Computed values

| Compound | Space group | Functional | Remark | Total energy with respect to the R3c structure [meV per atom] |
|---|---|---|---|---|
| LiTaO3 | Cmcm | GGA-PBEsol | - | 190.6 |
| LN | Cmcm | r²SCAN | doubtful: it includes the strain energy of another functional's geometry | 158.1 |